Computed values

With optB88-vdW//r²SCAN+rVV10, we obtain for the reaction aniline → NHPh* + H* (by N-H scission, opening one of the surface's Si-Si bonds) on Si(100) (2×1) reconstructed surface with every dimer atom capped by one H (surface cell area 1.18 nm²) (remark: r2SCAN+rVV10 missed its lab check on barriers; the saddle covers only part of the step) an activation barrier (from the adsorbed state) of 1.04 eV and a transition-state energy (relative to the separated reactants) of 0.54 eV.
With RPBE//r²SCAN+rVV10, we obtain for the etch step (*O)3Si(OH) + HF(g) + HF(g) → (*O)3SiF + HF(g) + H2O(g) (HF replacing OH, with a second HF as the proton's relay) on α-quartz SiO2(10-10) with 7.6 vicinal silanols per nm² (cell area 1.31 nm²) (remark: r2SCAN+rVV10 missed its lab check on barriers) an activation barrier (from the adsorbed state) of 1.43 eV, a transition-state energy (relative to the separated reactants) of 0.75 eV, a reverse barrier (from the adsorbed products) of 1.25 eV and an overall barrier (largest rise from any state to a later one, desorption included) of 1.52 eV.
Calculations on the reaction Ru(cymene)(chd) → Ru(cymene)* + chd (Ru(cymene)(chd) = (1,3-cyclohexadiene)(p-cymene)ruthenium) on amorphous Si3N4 film surface with NH2 and NH site densities of 4.3 and 4.3 nm⁻², respectively (surface cell area 1.16 nm²) with r²SCAN+rVV10 (remark: this method missed its lab check on barriers; a lower path may exist; its edge-sharing tetrahedra may be unusually reactive; one patch of a glass that a learned potential made; the slab has a lower form) yield an activation barrier (from the adsorbed state) of 3.04 eV and a transition-state energy (relative to the separated reactants) of 2.01 eV.